formula; system; functional; remark; result
Ruddlesden-Popper phase Sr3Ti2O7; (001) film at -2% biaxial strain, space group Ccce, the ideal Ruddlesden-Popper cell's axes a ≤ b, single domain at 0 K and fixed strain; r2SCAN+rVV10 with PBEsol's Born charges and ε∞; this method missed its lab check; "⟨εs⟩ 52.9; out-of-plane ε(0) 34.5; εs along a 62.1; εb(0) 62.1; static relative permittivity along the c axis 34.5"
tetragonal (P42/nmc) HfO2 with Gd on 3.12% of the cation sites and Nb on 3.12% of the cation sites; stress-free, one quasi-random Hf30GdNbO64 cell; HSE06; the same calculation in r2SCAN+rVV10 missed its lab check; "average low-frequency dielectric constant at constant strain 78.9; minimum principal value of the static relative permittivity tensor at fixed strain 18.3; median principal value of the static relative permittivity tensor, constant strain 93.7; ε_max^S (static, largest principal value) 124.7"
tetragonal HfO2:Ca,Mo (P42/nmc, 6.25% Ca and 6.25% Mo relative to all cations); zero external stress, random alloy modelled by one Hf28Ca2Mo2O64 SQS; PBEsol; "the same calculation in r2SCAN+rVV10 missed its lab check; the tetragonal cell is distorted, and is tetragonal only on average; the cell is held, and may deform if free"; "average low-frequency dielectric constant at constant strain 32.7; minimum principal value of the static relative permittivity tensor at fixed strain 24.7; median principal value of the static relative permittivity tensor, constant strain 31.8; ε_max^S (static, largest principal value) 41.7"
Al-substituted rutile TiO2 (16-f.u. supercell, 2 Al_Ti, 1 oxygen vacancy); lowest arrangement found, (110) film at -2% biaxial strain, space group Fmm2, the ideal rutile cell's axes a ≤ b, single domain at 0 K and fixed strain; LDA; "the same calculation in r2SCAN+rVV10 missed its lab check; the rutile cell can't hold a distortion that may lower it; for one orientation of the dopants; the cell is polar, so this may be a frozen ferroelectric's response; undoped rutile TiO2 comes out much too soft"; "⟨εs⟩ 72.9; out-of-plane ε(0) 57.6; εs along a 45.7; εb(0) 45.7; static relative permittivity along the c axis 127"
Ti-doped m-HfO2 (P21/c), 12.5 cat% Ti; Hf28Ti4O64 SQS supercell, one configuration, matched to the polar phase's (001) plane at -2% biaxial strain, own lowest-energy orientation; LDA; not checked against measurements; "average low-frequency dielectric constant at constant strain 18.6; strain-clamped static relative permittivity normal to the film, longest cell axis out of plane and unique twofold axis in plane 15.3; mean high-frequency relative permittivity 5.33; minimum principal value of the static relative permittivity tensor at fixed strain 14.9; median principal value of the static relative permittivity tensor, constant strain 20.0; ε_max^S (static, largest principal value) 20.9"
rutile TiO2 with 1 Hf for Ti in 8 formula units; (101) film clamped to the lattice of SnO2, space group P1, the ideal rutile cell's axes, single domain at 0 K and fixed strain; PBEsol; "the same calculation in r2SCAN+rVV10 missed its lab check; for one orientation of the dopants; the cell is polar, so this may be a frozen ferroelectric's response; undoped rutile TiO2 comes out much too soft"; "⟨εs⟩ 99.5; out-of-plane ε(0) 126; εs along a 68.2; εb(0) 66.8; static relative permittivity along the c axis 163"
anatase polymorph of TiO2 with substitution of 1 Ti by P and 1 O by N in every 8 formula units; most stable of the configurations tested, unstressed P1 structure, axes as in ideal anatase with a ≤ b, single-domain constant-strain values at 0 K; LDA; "the same calculation in r2SCAN+rVV10 missed its lab check; the cell is polar, so this may be a frozen ferroelectric's response"; "⟨εs⟩ 37.5; εs along a 41.0; εb(0) 50.6; static relative permittivity along the c axis 20.9"
polar orthorhombic (Pca21) ZrO2 with Gd on 6.25% of the cation sites and compensating vacancies on 1.56% of the O sites; (001) film at +1% biaxial strain, one quasi-random Zr30Gd2O63 cell; PBEsol; not checked against measurements; "average low-frequency dielectric constant at constant strain 28.4; film k value (static, out-of-plane, fixed strain) 31.3; mean high-frequency relative permittivity 5.42; ε11^S (static, a = long axis) 23.2; static relative permittivity εr along the b axis at constant strain 30.6; static k value along the polar c axis at fixed strain 31.3"
tetragonal Hf0.5Zr0.5O2:In,Ta (P42/nmc, 3.12% In and 3.12% Ta relative to all cations); zero external stress, random alloy modelled by one Hf15Zr15InTaO64 SQS; HSE06; "the same calculation in r2SCAN+rVV10 missed its lab check; the cell is held, and may deform if free"; "average low-frequency dielectric constant at constant strain 74.2; minimum principal value of the static relative permittivity tensor at fixed strain 18.0; median principal value of the static relative permittivity tensor, constant strain 86.4; ε_max^S (static, largest principal value) 118.2"
perovskite SrHfO3 with 1 Hf for Sr and 1 Sr vacancy in 8 formula units; lowest arrangement found, stress-free, space group Pmm2, pseudocubic axes a ≤ b ≤ c, single domain at 0 K and fixed strain; LDA; the same calculation in r2SCAN+rVV10 missed its lab check; "⟨εs⟩ 28.2; εs along a 36.5; εb(0) 24.8; static relative permittivity along the c axis 23.3"
cation–anion codoped Pca2₁ Hf0.5Zr0.5O2 (La on 3.12% of cation sites, F on 1.56% of anion sites); zero external stress, random alloy modelled by one Zr16Hf15LaO63F SQS; r²SCAN; -; "average low-frequency dielectric constant at constant strain 24.2; ε11^S (static, a = long axis) 20.8; static relative permittivity εr along the b axis at constant strain 26.2; static k value along the polar c axis at fixed strain 25.5"
ZrO2 (polar orthorhombic Pca2₁) doped with Zn on 3.12% of the cation sublattice and charge-balanced by vacancies on 1.56% of O sites; zero external stress, random alloy modelled by one Zr31ZnO63 SQS; LDA; -; "average low-frequency dielectric constant at constant strain 24.7; ε11^S (static, a = long axis) 21.0; static relative permittivity εr along the b axis at constant strain 26.4; static k value along the polar c axis at fixed strain 26.9"
carbon-doped HfO2 in the polar Pca2_1 phase, C on 6.25% of cation sites; zero external stress, random alloy modelled by one Hf30C2O64 SQS; LDA; -; "average low-frequency dielectric constant at constant strain 19.9; ε11^S (static, a = long axis) 18.2; static relative permittivity εr along the b axis at constant strain 20.5; static k value along the polar c axis at fixed strain 21.0"
O-deficient, Al-doped monoclinic ZrO2 (P21/c), 6.25% of cation sites holding Al and 1.56% of O sites empty for charge neutrality; Zr30Al2O63 SQS supercell, one configuration, matched to the polar phase's (001) plane at +3% biaxial strain, own lowest-energy orientation; r²SCAN; not checked against measurements; "average low-frequency dielectric constant at constant strain 19.6; static out-of-plane κ at fixed strain, long and twofold axes in the film plane 21.4; mean high-frequency relative permittivity 4.71; minimum principal value of the static relative permittivity tensor at fixed strain 16.8; median principal value of the static relative permittivity tensor, constant strain 20.2; ε_max^S (static, largest principal value) 21.9"
tetragonal (P42/nmc) HfO2; clamped to the polar phase's (001) plane at -3% biaxial strain, in its own lowest orientation; r²SCAN; the same calculation in r2SCAN+rVV10 missed its lab check; "average low-frequency dielectric constant at constant strain 65.7; total (electronic + ionic) out-of-plane dielectric constant at fixed strain, with the fourfold axis normal to the film 16.2; minimum principal value of the static relative permittivity tensor at fixed strain 16.2; median principal value of the static relative permittivity tensor, constant strain 75.4; ε_max^S (static, largest principal value) 105.4"
(La, Ta) co-doped monoclinic ZrO2 (P21/c) with 12.5% La and 12.5% Ta on the cation sites; zero external stress, random alloy modelled by one Zr24La4Ta4O64 SQS; PBEsol; -; "average low-frequency dielectric constant at constant strain 23.3; minimum principal value of the static relative permittivity tensor at fixed strain 18.4; median principal value of the static relative permittivity tensor, constant strain 24.5; ε_max^S (static, largest principal value) 27.1"
tetragonal Hf0.5Zr0.5O2:Al,Ta (P42/nmc, 12.5% Al and 12.5% Ta relative to all cations); zero external stress, random alloy modelled by one Hf12Zr12Al4Ta4O64 SQS; r²SCAN; "the same calculation in r2SCAN+rVV10 missed its lab check; the tetragonal cell is distorted, and is tetragonal only on average"; "average low-frequency dielectric constant at constant strain 25.1; minimum principal value of the static relative permittivity tensor at fixed strain 16.6; median principal value of the static relative permittivity tensor, constant strain 25.3; ε_max^S (static, largest principal value) 33.6"
Hf0.5Zr0.5O2 (polar orthorhombic Pca2₁) doped with Lu on 6.25% of the cation sublattice and charge-balanced by vacancies on 1.56% of O sites; (111) film, -2% epitaxial strain, one Hf15Zr15Lu2O63 SQS supercell; r²SCAN; not checked against measurements; "average low-frequency dielectric constant at constant strain 22.2; film k value (static, out-of-plane, fixed strain) 23.0; mean high-frequency relative permittivity 4.81; ε11^S (static, a = long axis) 19.2; static relative permittivity εr along the b axis at constant strain 23.3; static k value along the polar c axis at fixed strain 24.2"
t-Hf0.5Zr0.5O2:Sr (P42/nmc) with 3.12% Sr on the cation sublattice and 1.56% charge-compensating V_O on the O sublattice; Zr16Hf15SrO63 SQS supercell, one configuration, matched to the polar phase's (111) plane at -3% biaxial strain, own lowest-energy orientation; r2SCAN+rVV10; "this method missed its lab check; the tetragonal cell is distorted, and is tetragonal only on average"; "average low-frequency dielectric constant at constant strain 23.4; out-of-plane static permittivity at fixed strain, fourfold axis about 55° from the film normal 21.8; minimum principal value of the static relative permittivity tensor at fixed strain 17.8; median principal value of the static relative permittivity tensor, constant strain 25.0; ε_max^S (static, largest principal value) 27.5"
monoclinic (P21/c) HfO2 with La on 6.25% and Ce on 3.12% of cation sites and compensating vacancies on 1.56% of O sites; zero external stress, random alloy modelled by one Hf29La2CeO63 SQS; r2SCAN+rVV10; -; "average low-frequency dielectric constant at constant strain 18.8; minimum principal value of the static relative permittivity tensor at fixed strain 15.9; median principal value of the static relative permittivity tensor, constant strain 19.7; ε_max^S (static, largest principal value) 20.8"
t-Hf0.5Zr0.5O2:Ga (P42/nmc) with 12.5% Ga on the cation sublattice and 3.12% charge-compensating V_O on the O sublattice; Hf14Zr14Ga4O62 SQS supercell, one configuration, matched to the polar phase's (111) plane at -2% biaxial strain, own lowest-energy orientation; r2SCAN+rVV10; "this method missed its lab check; the tetragonal cell is distorted, and is tetragonal only on average; linear only in small fields"; "average low-frequency dielectric constant at constant strain 25.7; out-of-plane static permittivity at fixed strain, fourfold axis about 55° from the film normal 28.0; minimum principal value of the static relative permittivity tensor at fixed strain 24.0; median principal value of the static relative permittivity tensor, constant strain 24.4; ε_max^S (static, largest principal value) 28.8"
t-HfO2:Y (P42/nmc) with 12.5% Y on the cation sublattice and 3.12% charge-compensating V_O on the O sublattice; Hf28Y4O62 SQS supercell, one configuration, matched to the polar phase's (111) plane at +2% biaxial strain, own lowest-energy orientation; r2SCAN+rVV10; "this method missed its lab check; the tetragonal cell is distorted, and is tetragonal only on average"; "average low-frequency dielectric constant at constant strain 34.0; out-of-plane static permittivity at fixed strain, fourfold axis about 55° from the film normal 26.0; minimum principal value of the static relative permittivity tensor at fixed strain 24.6; median principal value of the static relative permittivity tensor, constant strain 31.0; ε_max^S (static, largest principal value) 46.2"
4-formula-unit SrTiO3 perovskite supercell with 1 Ba substituted for Sr; (110) film clamped to the lattice of SrRuO3, space group Pm, pseudocubic axes a ≤ b, single domain at 0 K and fixed strain; PBEsol; "the same calculation in r2SCAN+rVV10 missed its lab check; functionals disagree over twofold along one direction; functionals give different space groups; for one orientation of the dopants; the cell is polar, so this may be a frozen ferroelectric's response; omits the quantum motion that keeps real SrTiO3 non-polar"; "⟨εs⟩ 252; out-of-plane ε(0) 108; εs along a 132; εb(0) 132; static relative permittivity along the c axis 492"
polar orthorhombic (Pca21) ZrO2 with In on 6.25% of the cation sites and compensating vacancies on 1.56% of the O sites; (001) film at -2% biaxial strain, one quasi-random Zr30In2O63 cell; LDA; not checked against measurements; "average low-frequency dielectric constant at constant strain 23.2; film k value (static, out-of-plane, fixed strain) 26.3; mean high-frequency relative permittivity 5.44; ε11^S (static, a = long axis) 19.6; static relative permittivity εr along the b axis at constant strain 23.8; static k value along the polar c axis at fixed strain 26.3"